{"compound": "cubic aluminum phosphide", "system": "sheared by +2.25% between the [110] and [001] axes", "method": "PW91", "calculated E_g (direct) [eV]": 3.280, "measured": "unstrained AlP (cubic, F-43m): smallest direct gap 3.6 eV (4.2 K, at Γ point)"}
{"compound": "wurtzite indium phosphide", "method": "GFN1-xTB (tight binding)", "modulus of rigidity (Hill average) [GPa]": 25.07, "E_Hill [GPa]": 66.95, "elastic modulus C11 [GPa]": 102.3, "elastic modulus C12 [GPa]": 53.14, "elastic modulus C13 [GPa]": 43.24, "elastic modulus C33 [GPa]": 126.8, "measured": "InP (F-43m): shear modulus 33 GPa; InP (zincblende, F-43m): Young's modulus 93.8 GPa (isotropic polycrystal average)"}
{"compound": "ZnSnP₂ (zinc tin phosphide)", "space_group": "P-4m2, No. 115", "method": "PBE", "volume [Å³ per atom]": 23}
{"compound": "CaZn5O6", "space_group": "P3m1", "method": "MACE-MPA-0 (machine-learned potential)", "remark": "doubtful: the cell is unstable against strain in DFT", "elastic modulus C44 [GPa]": 3.43, "Poisson's ratio (Hill)": 0.433}